Simulation summary

- trigonal TiWCN in P3m1: PET-MAD-S 1.6 (machine-learned potential) Hill shear modulus 198.8 GPa, Young's modulus E in the Hill approximation 477.5 GPa, C11 526.3 GPa, C12 125.5 GPa, C13 111.3 GPa, C33 651.9 GPa
- rhombohedral ordered Mg0.2Zn0.8Te in R3m: PET-OMat-S (machine-learned potential) Hill shear modulus 17.23 GPa, Young's modulus E in the Hill approximation 45.09 GPa, C11 66.15 GPa, C12 27.48 GPa, C13 22.95 GPa, C33 74.59 GPa
- Zn5Se2Te3 in R3m: PET-MAD-S 1.6+D3(BJ) (machine-learned potential) Hill shear modulus 26.99 GPa, Young's modulus E in the Hill approximation 69.34 GPa, C11 94.34 GPa, C12 35.35 GPa, C13 29.82 GPa, C33 104.3 GPa
- tetragonal Fe2CoPd in P4/mmm: EAM (force field) Hill shear modulus 38.36 GPa, Young's modulus E in the Hill approximation 106.4 GPa, C11 223.8 GPa, C12 127.2 GPa, C13 158.8 GPa, C33 152.0 GPa